Relaxed structures from a DFT study of BCl3 adsorbed on β-Si3N4(10-10) with 4.5 NH2 and 4.5 NH per nm²

They can include metastable forms and reference structures, such as a clean host or a free molecule. Learned potentials proposed many of the starting structures, and made any amorphous part.

A slab (BCl3H30N54Si36), relaxed in r2SCAN+rVV10 with the first 48 atoms held:
124
Lattice="11.5584 0 0 -1.5723 11.451 0 0 0 30" pbc="T T F"
H 10.957 0.417 5
H 8.768 2.325 5
H 6.58 4.234 5
H 4.391 6.143 5
H 2.203 8.051 5
H 0.014 9.96 5
H 4.838 0.961 6.159
H 2.649 2.869 6.159
H 0.461 4.778 6.159
H 9.831 6.686 6.159
H 7.642 8.595 6.159
H 5.454 10.504 6.159
Si 10.872 0.317 6.477
Si 8.683 2.225 6.477
Si 6.495 4.134 6.477
Si 4.306 6.042 6.477
Si 2.118 7.951 6.477
Si -0.071 9.859 6.477
N 5.232 0.477 6.955
N 9.247 0.663 6.975
N 3.044 2.386 6.955
N 7.058 2.571 6.975
N 0.855 4.294 6.955
N 4.87 4.48 6.975
N 10.225 6.203 6.955
N 2.681 6.388 6.975
N 8.037 8.111 6.955
N 0.493 8.297 6.975
N 5.848 10.02 6.955
N 9.863 10.205 6.975
N 0.355 1.511 7.179
N 9.725 3.42 7.179
N 7.536 5.328 7.179
N 5.348 7.237 7.179
N 3.159 9.145 7.179
N 0.971 11.054 7.179
Si 1.998 1.187 7.629
Si -0.191 3.095 7.629
Si 9.18 5.003 7.629
Si 6.991 6.912 7.629
Si 4.803 8.82 7.629
Si 2.614 10.729 7.629
Si 6.138 1.516 7.997
Si 3.95 3.425 7.997
Si 1.761 5.333 7.997
Si -0.427 7.242 7.997
Si 8.943 9.15 7.997
Si 6.754 11.059 7.997
N 7.25 0.594 8.936
N 5.064 2.519 8.949
N 0.683 6.317 8.942
N 10.056 8.231 8.946
N 7.869 10.142 8.945
N 2.887 4.419 8.952
N 2.118 1.275 9.361
N -0.072 3.186 9.362
N 9.3 5.088 9.354
N 7.107 6.996 9.354
N 4.919 8.912 9.354
N 2.738 10.818 9.361
Si 3.244 0.361 10.316
Si 1.057 2.275 10.318
Si 10.427 4.184 10.318
Si 8.26 6.104 10.301
Si 6.061 8.017 10.297
Si 3.859 9.903 10.316
Si 7.384 0.725 10.652
Si 5.197 2.647 10.672
Si 3.013 4.561 10.68
Si 0.815 6.472 10.664
Si 10.194 8.384 10.673
Si 8.011 10.283 10.669
N 9.019 0.411 11.136
N 6.84 2.307 11.092
N 2.459 6.143 11.111
N 0.277 8.056 11.128
N 9.648 9.97 11.141
N 4.666 4.237 11.21
N 4.162 1.438 11.296
N 1.988 3.341 11.286
N -0.219 5.261 11.28
N 9.147 7.18 11.276
N 6.957 9.088 11.28
N 4.767 10.981 11.308
N 0.164 1.257 11.408
N 9.532 3.162 11.416
N 7.364 5.056 11.372
N 5.159 6.987 11.371
N 2.983 8.875 11.406
N 0.792 10.785 11.399
Si 7.879 3.467 11.828
Si 5.755 5.446 11.796
Si 3.516 7.289 11.844
Si 10.081 1.571 11.856
Si 1.343 9.201 11.871
Si -0.841 11.121 11.873
H 5.129 10.521 12.134
H 4.456 1.028 12.172
H 2.142 3.04 12.237
H 7.065 8.804 12.247
H -0.275 5.14 12.281
H 9.109 7.016 12.276
N 9.963 1.262 13.549
N 7.494 3.207 13.5
N 3.425 6.905 13.53
N 5.764 5.418 13.633
N 1.282 8.893 13.562
N -0.882 10.845 13.573
H 7.216 2.266 13.733
H 9.062 1.002 13.918
H 6.038 4.448 13.867
H 4.774 5.591 13.893
H 2.465 6.905 13.857
H 0.383 9.11 13.979
H 9.785 11.09 13.988
H 3.953 7.524 14.138
H 2.017 9.303 14.123
H -0.146 11.304 14.095
H 10.423 1.89 14.194
H 8.079 3.604 14.224
Cl 8.457 6.065 14.412
Cl 6.268 8.129 14.433
B 6.617 6.302 14.632
Cl 6.12 5.753 16.323

A slab (BCl3H30N54Si36), relaxed in r2SCAN+rVV10 with the first 48 atoms held:
124
Lattice="11.5584 0 0 -1.5723 11.451 0 0 0 30" pbc="T T F"
H 10.957 0.417 5
H 8.768 2.325 5
H 6.58 4.234 5
H 4.391 6.143 5
H 2.203 8.051 5
H 0.014 9.96 5
H 4.838 0.961 6.159
H 2.649 2.869 6.159
H 0.461 4.778 6.159
H 9.831 6.686 6.159
H 7.642 8.595 6.159
H 5.454 10.504 6.159
Si 10.872 0.317 6.477
Si 8.683 2.225 6.477
Si 6.495 4.134 6.477
Si 4.306 6.042 6.477
Si 2.118 7.951 6.477
Si -0.071 9.859 6.477
N 5.232 0.477 6.955
N 9.247 0.663 6.975
N 3.044 2.386 6.955
N 7.058 2.571 6.975
N 0.855 4.294 6.955
N 4.87 4.48 6.975
N 10.225 6.203 6.955
N 2.681 6.388 6.975
N 8.037 8.111 6.955
N 0.493 8.297 6.975
N 5.848 10.02 6.955
N 9.863 10.205 6.975
N 0.355 1.511 7.179
N 9.725 3.42 7.179
N 7.536 5.328 7.179
N 5.348 7.237 7.179
N 3.159 9.145 7.179
N 0.971 11.054 7.179
Si 1.998 1.187 7.629
Si -0.191 3.095 7.629
Si 9.18 5.003 7.629
Si 6.991 6.912 7.629
Si 4.803 8.82 7.629
Si 2.614 10.729 7.629
Si 6.138 1.516 7.997
Si 3.95 3.425 7.997
Si 1.761 5.333 7.997
Si -0.427 7.242 7.997
Si 8.943 9.15 7.997
Si 6.754 11.059 7.997
N 7.251 0.594 8.943
N 5.064 2.51 8.945
N 2.878 4.413 8.942
N 0.686 6.334 8.95
N 7.865 10.137 8.945
N 10.069 8.235 8.954
N 2.111 1.28 9.354
N -0.071 3.184 9.363
N 9.303 5.095 9.358
N 7.106 7 9.36
N 4.924 8.912 9.351
N 2.729 10.817 9.354
Si 3.255 0.388 10.296
Si 1.058 2.277 10.317
Si 10.423 4.182 10.317
Si 8.238 6.088 10.314
Si 6.047 8.002 10.312
Si 3.879 9.921 10.297
Si 7.387 0.737 10.666
Si 5.202 2.66 10.67
Si 3.025 4.547 10.664
Si 0.819 6.462 10.674
Si 10.19 8.376 10.682
Si 7.995 10.285 10.668
N 9.029 0.421 11.136
N 6.837 2.315 11.123
N 2.459 6.124 11.096
N 9.639 9.959 11.118
N 4.664 4.242 11.167
N 0.286 8.054 11.211
N 4.151 1.459 11.276
N 1.972 3.35 11.304
N -0.219 5.256 11.293
N 9.159 7.161 11.283
N 6.959 9.075 11.281
N 4.769 10.99 11.276
N 0.175 1.249 11.408
N 9.535 3.16 11.407
N 7.353 5.053 11.388
N 5.135 6.985 11.386
N 2.98 8.878 11.367
N 0.779 10.809 11.37
Si 7.889 3.472 11.841
Si 3.496 7.289 11.817
Si 1.373 9.267 11.791
Si -0.864 11.112 11.842
Si 10.093 1.575 11.87
Si 5.732 5.435 11.891
H 2.285 2.924 12.166
H 0.006 4.899 12.21
H 4.227 1.195 12.251
H 9.209 6.934 12.265
H 6.936 8.912 12.278
H 4.752 10.804 12.271
N 7.692 3.17 13.523
N 3.132 7.033 13.494
N -0.955 10.73 13.531
N 10.051 1.283 13.568
N 5.77 5.466 13.6
N 1.378 9.252 13.631
H 2.856 6.099 13.758
H 6.957 2.578 13.872
H 1.625 8.282 13.879
H 0.387 9.447 13.88
H 9.643 10.706 13.855
H 9.165 1.494 14.006
H 10.797 1.697 14.11
H 6.237 4.709 14.071
H 4.985 5.817 14.121
H -0.445 11.363 14.14
H 3.659 7.498 14.222
H 8.21 3.633 14.253
Cl 3.456 0.514 14.428
Cl 4.073 9.902 14.417
B 2.231 10.137 14.63
Cl 1.733 9.592 16.322

A slab (H30N54Si36), relaxed in r2SCAN+rVV10 with the first 48 atoms held:
120
Lattice="11.5584 0 0 -1.5723 11.451 0 0 0 26" pbc="T T F"
H 10.957 0.417 5
H 8.768 2.325 5
H 6.58 4.234 5
H 4.391 6.143 5
H 2.203 8.051 5
H 0.014 9.96 5
H 4.838 0.961 6.159
H 2.649 2.869 6.159
H 0.461 4.778 6.159
H 9.831 6.686 6.159
H 7.642 8.595 6.159
H 5.454 10.504 6.159
Si 10.872 0.317 6.477
Si 8.683 2.225 6.477
Si 6.495 4.134 6.477
Si 4.306 6.042 6.477
Si 2.118 7.951 6.477
Si -0.071 9.859 6.477
N 5.232 0.477 6.955
N 9.247 0.663 6.975
N 3.044 2.386 6.955
N 7.058 2.571 6.975
N 0.855 4.294 6.955
N 4.87 4.48 6.975
N 10.225 6.203 6.955
N 2.681 6.388 6.975
N 8.037 8.111 6.955
N 0.493 8.297 6.975
N 5.848 10.02 6.955
N 9.863 10.205 6.975
N 0.355 1.511 7.179
N 9.725 3.42 7.179
N 7.536 5.328 7.179
N 5.348 7.237 7.179
N 3.159 9.145 7.179
N 0.971 11.054 7.179
Si 1.998 1.187 7.629
Si -0.191 3.095 7.629
Si 9.18 5.003 7.629
Si 6.991 6.912 7.629
Si 4.803 8.82 7.629
Si 2.614 10.729 7.629
Si 6.138 1.516 7.997
Si 3.95 3.425 7.997
Si 1.761 5.333 7.997
Si -0.427 7.242 7.997
Si 8.943 9.15 7.997
Si 6.754 11.059 7.997
N 7.251 0.598 8.943
N 5.062 2.511 8.944
N 2.877 4.418 8.948
N 0.682 6.323 8.944
N 10.054 8.232 8.945
N 7.866 10.142 8.947
N 2.126 1.27 9.358
N -0.066 3.175 9.359
N 9.305 5.082 9.358
N 7.118 6.99 9.358
N 4.932 8.907 9.355
N 2.744 10.815 9.358
Si 3.239 0.344 10.308
Si 1.053 2.254 10.309
Si 10.42 4.161 10.311
Si 8.232 6.065 10.311
Si 6.041 7.975 10.305
Si 3.853 9.883 10.306
Si 7.366 0.712 10.668
Si 5.173 2.638 10.67
Si 3 4.543 10.679
Si 0.8 6.446 10.672
Si 10.171 8.354 10.672
Si 7.983 10.261 10.674
N 6.804 2.283 11.136
N 2.43 6.113 11.146
N 0.244 8.021 11.146
N 9.616 9.93 11.148
N 8.999 0.386 11.154
N 4.636 4.211 11.17
N 4.143 1.415 11.312
N 1.961 3.322 11.308
N -0.236 5.231 11.308
N 5.134 6.933 11.34
N 9.129 7.143 11.302
N 6.937 9.051 11.307
N 4.753 10.954 11.316
N 0.156 1.209 11.363
N 9.521 3.12 11.374
N 7.342 5.014 11.368
N 2.955 8.84 11.355
N 0.771 10.749 11.361
Si 10.087 1.543 11.845
Si 7.883 3.438 11.817
Si 3.516 7.268 11.836
Si 1.33 9.175 11.84
Si -0.856 11.084 11.84
Si 5.721 5.393 11.873
H 4.572 0.919 12.084
H 2.344 2.861 12.123
H 0.138 4.781 12.133
H 7.29 8.604 12.145
H 5.181 10.459 12.09
H 9.451 6.728 12.165
N 7.77 3.108 13.516
N 3.484 7.012 13.541
N 1.292 8.92 13.549
N -0.898 10.824 13.55
N 10.067 1.292 13.558
N 5.775 5.397 13.584
H 6.883 2.804 13.886
H 2.586 7.252 13.947
H 0.389 9.168 13.944
H 9.752 11.055 13.941
H 9.174 1.555 13.959
H 6.431 4.786 14.035
H 10.798 1.791 14.051
H 4.9 5.487 14.079
H 4.218 7.488 14.051
H 2.011 9.421 14.058
H -0.192 11.339 14.063
H 8.284 3.661 14.187
